DFT results

r²SCAN+rVV10 run on rock salt Al0.67Sc0.33N with La on 2.08% of the cation sites, stress-free, one quasi-random Al31Sc16LaN48 cell finished: effective coordination number of Al = 5.7, mean bond length of Al = 2.067 Å, effective coordination number of Sc = 5.8, mean bond length of Sc = 2.172 Å, effective coordination number of La = 5.8, mean bond length of La = 2.324 Å
DFT-r2SCAN run on monoclinic hafnia in P2₁/c, nearest-neighbor Si_Hf–V_Hf pair, in the energetically most favorable arrangement on its migration route (remark: a rival form or path lies close; not checked against measurements) finished: lowest principal value of the elastic dipole (positive if it expands the crystal) (charge -4, Fermi level at the valence band top) = 5.0 eV, middle principal value of the elastic dipole (positive if it expands the crystal) (charge -4, Fermi level at the valence band top) = 7.9 eV, highest principal value of the elastic dipole (positive if it expands the crystal) (charge -4, Fermi level at the valence band top) = 23.7 eV
harmonic transition-state theory on r²SCAN+rVV10//rev-vdW-DF2 run on the reaction AlH2(N(CH3)2)* → AlH(N(CH3)2)* + H* on Al/Ir-terminated IrAl(110) (remark: the same calculation in rev-vdW-DF2 missed its lab check on barriers) finished: log10 of the reaction probability per collision from the gas (300 °C) = 0.0
r²SCAN+rVV10 run on bare Ru(0001) slab, reaction C6H15O3Si* + H2O → Si(nPr)(OMe)3 + OH* at a full inhibitor layer of trimethoxy(propyl)silane (bound by Si(nPr)(OMe)3 → SiC6H15O3* + ½ H2; 1.9 per nm²), surface cell area 1.57 nm² (remark: this method missed its lab check on layers' densities and losses) finished: activation barrier (from the adsorbed state) = 1.00 eV, transition-state energy (relative to the separated reactants) = 0.54 eV, reaction energy (from the separated reactants to the adsorbed products) = -0.65 eV, reaction energy (from the separated reactants to the separated products) = 0.65 eV, desorption energy of the gaseous product = 1.30 eV